Computed values

compound	symmetry	system	functional	result
CdZn6Se7	R3m	-	PET-OMat-S (machine-learned potential)	frequency of the lowest Γ-point optical mode (negative values denote imaginary frequencies) 25.75 cm⁻¹
LuCuO3	Pm-3m	-	r²SCAN	VRH Poisson's ratio 0.308; longitudinal wave velocity of the polycrystalline aggregate 6.058 km/s; shear sound speed (polycrystalline) 3.191 km/s; elastic Debye temperature θD 487.3 K
SrCu2SnSb2	P-3m1, #164	-	r²SCAN	V/N 24.8 Å³ per atom
W	Pm-3n	-2% uniaxial strain along [111]	EAM (force field)	E_strained − E_unstrained 4.428 meV atom⁻¹; σ_uniaxial (tensile > 0) -4.512 GPa
Nb2CN	P-3m1, #164	(10-10)-plane biaxial strain: +1.5%, cell clamped out of plane	r²SCAN	⟨dNN⟩ 2.213 angstrom; shortest C–X distance (X in the first shell) 2.181 angstrom; longest center-to-vertex distance in the C coordination polyhedron 2.270 angstrom
K4WO5	I4, #79	-	PBEsol	Hill shear modulus 11.82 GPa; Young's modulus E in the Hill approximation 31.15 GPa; C11 35.46 GPa; C12 24.94 GPa; C13 23.45 GPa
ZrNb2Si2C5	P3m1, #156	-	WC	density of states within about 0.2 eV of the Fermi energy 0.377 states/eV per atom
SnGeBi4Se8	R3m	-	r²SCAN	hole eff. mass (directional harmonic avg.) 0.829 m₀; 50th-percentile optical transition energy 3.127 eV
CrRh12Zn3	P4/mmm	-	HSE06	density of states within about 0.4 eV of the Fermi energy 0.672 states/eV per atom; spin polarization near the Fermi level 10.66 %; largest local magnetic moment (spin contribution) 2.995 μ_B
Cr2Mn	C2/m	+3% biaxial strain in the (010) plane, other dimensions held	PBEsol	density of states within about 0.2 eV of the Fermi energy 1.338 states/eV per atom; E_strained − E_unstrained 38.69 meV atom⁻¹; average of the two in-plane principal stresses (tension taken as positive) 17.61 GPa
Ti2CoPd	P4/mmm, #123	-	MACE-MPA-0 (machine-learned potential)	V/N 14.4 Å³ per atom
Zr2Cr2AlC3	P63/mmc, #194	-	MACE-MPA-0 (machine-learned potential)	bulk elastic modulus 177 GPa